We ran r²SCAN on Li2 N2 Ta1 (P-3m1) and found that its formation energy from the elements is -0.99 eV atom⁻¹.
We ran r²SCAN on OsReO6 (P4/mmm) and found that its formation energy from the elements is -1.43 eV atom⁻¹.
When As1 H3 O3 (R-3) is calculated with r²SCAN, the formation energy from the elements is -1.08 eV atom⁻¹.
We ran r²SCAN on Al2 Co1 Li2 Si1 (P3m1) and found that its formation energy from the elements is -0.20 eV atom⁻¹.
We ran r2SCAN+rVV10 on In2Ge3Se2Cl2 (P-3m1) and found that its formation energy from the elements is -0.57 eV atom⁻¹.
We ran PBEsol on Ac2 La1 Sb2 Y1 (P-4m2) and found that its formation energy from the elements is -0.82 eV atom⁻¹.
We ran PBEsol on B1 Cl3 H4 Li4 (Cc) and found that its formation energy from the elements is -1.10 eV atom⁻¹.
We ran r²SCAN on La1 Li1 Sb2 (P4/nmm) and found that its formation energy from the elements is -1.06 eV atom⁻¹.
We ran HSE06 on O2 Sr1 Zn1 (P4/mmm) and found that its formation energy from the elements is -1.98 eV atom⁻¹.
When As3 Cu1 Mn2 Sr2 (P63/mmc) is calculated with r²SCAN, the formation energy from the elements is -0.93 eV atom⁻¹.
When C5H4O3N4 (P1) is calculated with HSE06+D3, the formation energy from the elements is -0.51 eV atom⁻¹.
When Mg3 Mo1 N4 (Pmn21) is calculated with r²SCAN, the formation energy from the elements is -1.00 eV atom⁻¹.
We ran r2SCAN+rVV10 on chalcopyrite LiGaSe2 and found that its formation energy from the elements is -1.04 eV atom⁻¹.
We ran r²SCAN on In1 Rh4 Tb3 (P4/mmm) and found that its formation energy from the elements is -0.83 eV atom⁻¹.
We ran r²SCAN on RaAcTl2 (P4/mmm) and found that its formation energy from the elements is -0.45 eV atom⁻¹.
We ran r²SCAN on Aurivillius-phase SrBi2Ta2O9 (Cmc21) and found that its formation energy from the elements is -2.60 eV atom⁻¹.